Task: estimate the PBE result for MnCoNiGe (F-43m) (in the MnRhNiGe lattice).
Answer: density of states within about 0.2 eV of the Fermi level 0.822 states/eV per atom, mean Fermi velocity 2.961 10⁵ m/s, spin polarisation near the Fermi level -41.10 % and largest spin moment on one atom 3.498 μB

Q: What does PBE+rVV10L give for ordered GaTe0.25Se0.75 (P3m1) (uniaxially strained by +2.4% along [11-20], zero transverse strain) (remark: doubtful: the gap is so narrow that the bands may be inverted)?
A: The mean electron mass is 0.06 m_e.

Task: estimate the PET-OMAD-S+D3(BJ) (machine-learned potential) result for AlGaN2 (R-3m) (on the lattice of ScGaN2).
Answer: elastic constant C44 57.51 GPa, Poisson's ratio (Hill average) 0.274, longitudinal speed of sound in a polycrystal 6.566 km/s, transverse speed of sound in a polycrystal 3.665 km/s and elastic Debye temperature 562.9 K

Q: What does PBE give for AuCuAl4 (Cccm)?
A: The density of states within about 0.4 eV of the Fermi level is 0.360 states/eV per atom.

Task: estimate the optB88-vdW result for a free-standing 2D crystal of Sc2SeTe2 (ε_yy = +3%, other strain components zero, y in-plane and ⊥ shortest lattice vector).
Answer: hole mass (harmonic mean over directions) 0.197 m_e, energy relative to the unstrained cell 6.280 meV/atom and uniaxial stress, positive in tension 2.300 N/m

Q: What does PBEsol give for ordered Hg0.125Mg0.875S0.75Te0.25 (P3m1)?
A: The mean electron mass is 0.21 m_e.

Q: What does PBEsol give for a free-standing 2D crystal of SnS?
A: The electron affinity is 3.22 eV.

Task: estimate the PBE result for ordered W0.5Mo0.5N (P6_3/mmc).
Answer: density of states within about 0.4 eV of the Fermi level 0.359 states/eV per atom

Q: What does HSE06@PBE give for wurtzite MgTe (P63mc)?
A: The calculated band gap is 3.13 eV.
Experimentally, MgTe (P63mc) has a band gap of 3.49 eV (β, wurtzite, direct).

Task: estimate the r2SCAN result for CoNbO2F2 (C2/c).
Answer: net moment 0.33 μB/atom

Task: estimate the PBEsol result for alpha-Y (uniaxially strained by +1.5% along [11-20], zero transverse strain).
Answer: calculated band gap 0.00 eV
When unstrained Y (α, P63/mmc) is measured, the band gap is 0 eV (a metal, no gap).

Q: What does LDA give for Ge2Ga2Te5 (P-3m1) (remark: doubtful: it includes the strain energy of another functional's geometry)?
A: The energy of formation is -0.13 eV/atom.

Q: What does r2SCAN give for a free-standing 2D crystal of TiSn2S3Se3 (+1% uniaxial strain along the shortest lattice vector) (remark: doubtful)?
A: The ionization energy is 6.38 eV.

Task: estimate the PBEsol result for ordered YRe2Si0.5Ge0.5C (Amm2).
Answer: density of states within about 0.2 eV of the Fermi level 0.472 states/eV per atom

Q: What does LDA (VWN) give for Ti12In2TlSn (P-6m2)?
A: The density of states within about 0.4 eV of the Fermi level is 1.229 states/eV per atom.

Task: estimate the r2SCAN result for Sc5GaN6 (P3m1) (in the In5GaN6 lattice).
Answer: calculated band gap 2.57 eV

Q: What does PET-OMAD-S (machine-learned potential) give for Ga7N4P3 (R3m) (+3% [0001] uniaxial strain)?
A: The volume is 15.0 Å³/atom.

Task: estimate the PBEsol result for a free-standing 2D crystal of Bi4Sb2Te9 (under an in-plane biaxial strain of -1%).
Answer: electron affinity 4.23 eV

Q: What does r2SCAN+rVV10 give for 3R-MoS2 (R3m) (+2.4% uniaxial strain along [11-20]) (remark: doubtful)?
A: The mean electron mass is 0.63 m_e.
Experiment gives MoS2 (P63/mmc) an electron mass of 0.85 m_e (approximate, electron-doped surface layer, density of order 1e13 cm-2, ARPES).

Task: estimate the rev-vdW-DF2 result for HfGeTe4 (Cmc2_1) ((010) biaxial strain, ε_∥ = +1.5%, ε_⊥ = 0).
Answer: energy relative to the unstrained cell 3.787 meV/atom and mean in-plane stress, positive in tension 1.296 GPa

Task: estimate the vdW-DF result for PtCu5 (C2/m).
Answer: energy of formation -0.08 eV/atom

Task: estimate the PBEsol result for ordered Ga0.5Al0.5Sb (P-4m2).
Answer: calculated band gap 0.40 eV

Q: What does PW91 give for β-CuCl (+1% [1-100] uniaxial strain)?
A: The energy relative to the unstrained cell is 0.144 meV/atom and the uniaxial stress, positive in tension is 0.303 GPa.

Q: What does PBE+D3(BJ) give for ordered W0.5Mo0.5S2 (Pm)?
A: The lattice constant a is 5.465 Å, the lattice constant b is 3.155 Å, the lattice constant c is 6.278 Å, the density is 6.540 g/cm³, the mean distance to the nearest neighbour is 2.402 Å and the β of the conventional cell is 106.9 °.